NaNdSe2 (R-3m): theory against experiment

Lattice constant c
- calculated, PBEsol: 20.42 Å
- expt.: 20.82 Å (NaFeO2 type)

Lattice constant a
- calculated, PBEsol: 4.224 Å
- expt.: 4.25 Å (α-NaFeO2 type, hexagonal axes)